{"formula": "CuFe2Cl6", "sg": "Cc", "xc": "r2SCAN+U+rVV10", "Vzz at the Cu nucleus [×10²¹ V/m²]": -11.4, "ηQ(Cu)": 0.20, "magnitude of e²qQ/h at the Cu site [MHz]": 60.4, "position of the highest-frequency peak in the copper NQR spectrum [MHz]": 30.4}
{"formula": "Zn(HSeO3)2", "sg": "P2_1/c", "xc": "r²SCAN", "Vzz at the Zn nucleus [×10²¹ V/m²]": 4.22, "ηQ(Zn)": 0.46, "magnitude of e²qQ/h at the Zn site [MHz]": 12.4, "position of the highest-frequency peak in the zinc NQR spectrum [MHz]": 3.59, "Vzz at the H nucleus [×10²¹ V/m²]": 2.57, "ηQ(H)": 0.15}
{"formula": "ScRuRhIn", "sg": "Pmmm", "xc": "r²SCAN", "Vzz at the Sc nucleus [×10²¹ V/m²]": -0.81, "ηQ(Sc)": 0.91, "magnitude of e²qQ/h at the Sc site [MHz]": 4.32, "position of the highest-frequency peak in the scandium NQR spectrum [MHz]": 0.845, "Vzz at the Ru nucleus [×10²¹ V/m²]": 3.69, "ηQ(Ru)": 0.49}
{"formula": "MgCu2Si2", "sg": "I4/mmm", "xc": "r²SCAN", "Vzz at the Mg nucleus [×10²¹ V/m²]": 0.31, "ηQ(Mg)": 0.00, "magnitude of e²qQ/h at the Mg site [MHz]": 1.48, "position of the highest-frequency peak in the magnesium NQR spectrum [MHz]": 0.445, "Vzz at the Cu nucleus [×10²¹ V/m²]": 0.24, "ηQ(Cu)": 0.00}
{"formula": "Mg2Rh3Sn2", "sg": "R-3m", "xc": "r²SCAN", "Vzz at the Mg nucleus [×10²¹ V/m²]": -1.36, "ηQ(Mg)": 0.00, "magnitude of e²qQ/h at the Mg site [MHz]": 6.52, "position of the highest-frequency peak in the magnesium NQR spectrum [MHz]": 1.96, "Vzz at the Sn nucleus [×10²¹ V/m²]": 14.4, "ηQ(Sn)": 0.00}
{"formula": "AgCrP2Se6", "sg": "C2", "xc": "r2SCAN+rVV10", "Vzz at the Ag nucleus [×10²¹ V/m²]": -1.37, "ηQ(Ag)": 0.47, "Vzz at the Cr nucleus [×10²¹ V/m²]": -0.22, "ηQ(Cr)": 0.17, "magnitude of e²qQ/h at the Cr site [MHz]": 0.780, "position of the highest-frequency peak in the chromium NQR spectrum [MHz]": 0.392}
{"formula": "Ce2CuSbS5", "sg": "Ima2", "xc": "r²SCAN", "Vzz at the Cu nucleus [×10²¹ V/m²]": -4.29, "ηQ(Cu)": 0.06, "magnitude of e²qQ/h at the Cu site [MHz]": 22.8, "position of the highest-frequency peak in the copper NQR spectrum [MHz]": 11.4, "Vzz at the Sb nucleus [×10²¹ V/m²]": -23.1, "ηQ(Sb)": 0.20}
{"formula": "Y2AgGa3", "sg": "P3m1", "xc": "r²SCAN", "Vzz at the Ag nucleus [×10²¹ V/m²]": 9.58, "ηQ(Ag)": 0.00}
{"formula": "SrZn3Al2", "sg": "P6/mmm", "xc": "r²SCAN", "Vzz at the Sr nucleus [×10²¹ V/m²]": 2.60, "ηQ(Sr)": 0.00, "magnitude of e²qQ/h at the Sr site [MHz]": 19.2, "position of the highest-frequency peak in the strontium NQR spectrum [MHz]": 3.20, "Vzz at the Zn nucleus [×10²¹ V/m²]": -1.35, "ηQ(Zn)": 0.62}
{"formula": "Tb3FeGaS7", "sg": "P63", "xc": "r²SCAN", "Vzz at the Fe nucleus [×10²¹ V/m²]": 15.4, "ηQ(Fe)": 0.09, "Vzz at the Ga nucleus [×10²¹ V/m²]": -0.36, "ηQ(Ga)": 0.56, "magnitude of e²qQ/h at the Ga site [MHz]": 1.47, "position of the highest-frequency peak in the gallium NQR spectrum [MHz]": 0.775}
{"formula": "hexagonal tungsten(VI) oxide", "sg": "P6/mmm", "xc": "r²SCAN", "Vzz at the W nucleus [×10²¹ V/m²]": -9.04, "ηQ(W)": 0.97}
{"formula": "CaYCo", "sg": "C2/m", "xc": "r²SCAN", "Vzz at the Co nucleus [×10²¹ V/m²]": -3.68, "ηQ(Co)": 0.45, "magnitude of e²qQ/h at the Co site [MHz]": 37.4, "position of the highest-frequency peak in the cobalt NQR spectrum [MHz]": 7.84}